DFT results

With hybrid DFT (HSE06), we obtain for InAl4P4Sb (R3m) (+3% biaxial strain in the (0001) plane) a theoretical electronic band gap of 1.22 eV.